DFT results

Pb2HfSnO6 (P4/mmm), on the lattice of Pb2TiSnO6 by rSCAN => computed minimum direct band gap 3.057 eV
Sb2Se2Te (R-3m), (0001)-plane biaxial strain: +1% by PBE+D3(BJ) => out-of-plane strain ε_⊥ for the (0001) orientation -1.084 %
Hg5SeTe4 (R3m) by Stillinger-Weber (force field) => K_0 44 GPa
lithium manganese silicate (Li2MnSiO4) (Fmm2), (100)-plane biaxial strain: -1% by MACE-MPA-0 (machine-learned potential) => strain energy per atom 0.894 meV/atom, mean in-plane stress σ_∥ (positive = tensile) -1.330 GPa